DFT results

Formula	Space group	System	Theory	Remark	Result
h-BN	P63/mmc	C on B's site	r2SCAN+rVV10	-	nearest-neighbour C–N distance, charge state +1 1.37 angstrom; displacement of C from the lattice site in charge state +1 0.00 angstrom; nearest-neighbour C–N distance, charge state -1 1.48 angstrom; displacement of C from the lattice site in charge state -1 0.48 angstrom
Al₇InN₈	Cm	C_Al, atomically ordered alloy, substitution at the 4b Wyckoff site, 4 neighbouring N atoms, average site–N distance 1.89 Å	r2SCAN	-	nearest-neighbour C–N distance, charge state +1 1.40 angstrom; displacement of C from the lattice site in charge state +1 0.56 angstrom; nearest-neighbour C–N distance, charge state 0 1.45 angstrom; displacement of C from the lattice site in charge state 0 0.66 angstrom; nearest-neighbour C–N distance, charge state -1 1.39 angstrom; displacement of C from the lattice site in charge state -1 1.18 angstrom
Al₇GaN₈	Cm	C_Ga, ordered alloy	HSE06	-	nearest-neighbour C–N distance, charge state +1 1.56 angstrom; displacement of C from the lattice site in charge state +1 0.01 angstrom; nearest-neighbour C–N distance, charge state 0 1.48 angstrom; displacement of C from the lattice site in charge state 0 0.63 angstrom; nearest-neighbour C–N distance, charge state -1 1.56 angstrom; displacement of C from the lattice site in charge state -1 0.96 angstrom
β-Si3N4	P63/m	C on Si's site	HSE06	this charge state isn't settled	nearest-neighbour C–N distance, charge state -2 1.50 angstrom; displacement of C from the lattice site in charge state -2 0.91 angstrom